Computed values

Crystal & System & Theory & Remark & Result \\
\hline
oxygen-vacancy–nitrogen complex near the interface of an amorphous Al$_{2}$O$_{3}$ film on amorphous InGaZnO$_{4}$ & at a depth of 0.2 Å in amorphous InGaZnO$_{4}$ from interface 1 & DFT-HSE06 & one site in one model; a lower structure may be missing; not checked against measurements & E$_{b}$(N) at E$_{F}$ = E$_{C}$ of a-InGaZnO$_{4}$ (vs. free N atom, E$_{b}$ > 0 means bound) 3.94 eV \\
oxygen-vacancy–nitrogen complex near the interface of an amorphous SiO$_{2}$ film on amorphous InGaZnO$_{4}$ & at a depth of 0.7 Å in amorphous InGaZnO$_{4}$ from interface 2 & HISS & one site in one model; not checked against measurements & binding energy E$_{b}$ referenced to an isolated N atom, positive for a bound state, with the defect charge unchanged at +1 3.87 eV; binding energy E$_{b}$ referenced to an isolated N atom, positive for a bound state, with the defect charge unchanged at 0 5.14 eV \\